Computed values

zirconium(III) nitride (#225), Zr-site Sc by r2SCAN meta-GGA (remark: not checked against measurements) → solution energy (against bulk Sc and bulk Zr) -0.72 eV